DFT results

Y3Zn8 in Immm
functional: DFT (r2SCAN)
hyperbolic bandwidth: 0.00 eV
mean imaginary part of the interband dielectric function from 800 to 2500 nm: 29

tetragonal SrLa2Sn2 in P4/mbm, no. 127
functional: DFT (r2SCAN)
mean imaginary part of the interband dielectric function from 800 to 2500 nm: 17

LiSbSeS in Cc
functional: DFT (r2SCAN)
principal EFG component V_zz at the Li site: 0.05 ×10²¹ V/m²
(V_xx − V_yy)/V_zz at the Li site: 0.33
absolute value of the nuclear quadrupole coupling constant of lithium: 0.049 MHz
highest ν_NQR(Li): 0.025 MHz
principal EFG component V_zz at the Sb site: -23.6 ×10²¹ V/m²
(V_xx − V_yy)/V_zz at the Sb site: 0.13

tetragonal Ca2Cu3ZnP4 in P-4m2, no. 115
functional: DFT (r2SCAN)
principal EFG component V_zz at the Ca site: 0.77 ×10²¹ V/m²
(V_xx − V_yy)/V_zz at the Ca site: 0.38
absolute value of the nuclear quadrupole coupling constant of calcium: 0.765 MHz
highest ν_NQR(Ca): 0.161 MHz
principal EFG component V_zz at the Zn site: -0.59 ×10²¹ V/m²
(V_xx − V_yy)/V_zz at the Zn site: 0.00

Ba2LaRh in R3m
functional: DFT (r2SCAN)
imaginary part of the dielectric constant due to interband transitions at 0.5 eV: 48
imaginary part of the dielectric constant due to interband transitions at 0.75 eV: 32
imaginary part of the dielectric constant due to interband transitions at 1 eV: 22
imaginary part of the dielectric constant due to interband transitions at 1.25 eV: 18
imaginary part of the dielectric constant due to interband transitions at 1.5 eV: 15
imaginary part of the dielectric constant due to interband transitions at 2 eV: 12

triclinic C15H14InNOS in P-1, no. 2
functional: r²SCAN+rVV10
occupation n_3p per S atom: 3.8
occupied S 3p band centre relative to the VBM: -3.95 eV

triclinic RhBi2 in P-1, no. 2
functional: r²SCAN+rVV10
calculated band-gap energy (incl. SOC): 0.00 eV
lab value: RhBi2 (phase not stated): band gap 0 eV (a metal, no gap)

Ba4US6 in R-3c
functional: r²SCAN+rVV10
separation of the two highest valence bands in the VBM spin channel: 0.19 eV

orthorhombic SrCa5Mg6 in Cmmm, no. 65
functional: DFT (r2SCAN)
real permittivity ε′ at 633 nm: -5.7
imaginary part of the dielectric constant at a wavelength of 633 nm: 9.6

orthorhombic W3Rh5 in Amm2, no. 38
functional: DFT (r2SCAN)
ΔH_f: -0.2 eV/atom

rhombohedral RbPuTe2 in R-3m, no. 166
functional: r²SCAN+rVV10
calculated energy band gap: 0.1 eV

Cr2CoNi in Pmmm
functional: DFT (r2SCAN)
shortest Cr–Cr bond length: 2.47 Å
shortest Co–Co bond length: 2.50 Å
shortest Ni–Ni bond length: 2.50 Å

CaZnSi2 in Cmcm
functional: DFT (r2SCAN)
ΔH_f: -0.3 eV/atom

SrMg8Ga4 in I4/mmm
functional: DFT (r2SCAN)
⟨V_Bader⟩(Sr): 21.5 Å³
⟨V_Bader⟩(Mg): 10.3 Å³
⟨V_Bader⟩(Ga): 40.5 Å³

orthorhombic AgCuAs2Se4 in Fmm2, no. 42
functional: r²SCAN+rVV10
average Ag Bader charge: 0.39 e
average Cu Bader charge: 0.49 e
average As Bader charge: 0.45 e
average Se Bader charge: -0.44 e

Mn7GeN2 in P4/mmm
functional: DFT (r2SCAN)
principal EFG component V_zz at the Ge site: 5.78 ×10²¹ V/m²
(V_xx − V_yy)/V_zz at the Ge site: 0.00
absolute value of the nuclear quadrupole coupling constant of germanium: 27.4 MHz
highest ν_NQR(Ge): 4.56 MHz
principal EFG component V_zz at the N site: -0.32 ×10²¹ V/m²
(V_xx − V_yy)/V_zz at the N site: 0.00